According to r2SCAN+rVV10 shifted to the HSE06 gap, MgAl$_2$Te$_2$Se$_2$ (P1, #1) has an index of refraction at 20° to the a-axis for a wavelength of 589 nm of 2.53, a refractive index for 589 nm light polarised at an angle of 13° to the b-axis of 2.57 and a n at 589 nm along the indicatrix axis 47° from the crystallographic c axis of 2.59.